* BaS3 (space group P21212), at 300 K: r2SCAN+rVV10 upper cut-off frequency enclosing 50% of the integrated spectral thermal conductivity κ(ω) 35 cm⁻¹, upper cut-off frequency enclosing 90% of the integrated spectral thermal conductivity κ(ω) 106 cm⁻¹